DFT results

Cs<sub>2</sub>Be<sub>2</sub>Br<sub>5</sub>Cl [Cm] by HSE06 (remark: doubtful: it includes the strain energy of another functional's geometry) → mixing energy relative to CsBeCl<sub>3</sub> and CsBeBr<sub>3</sub> in the C2/m structure -3.747 meV atom⁻¹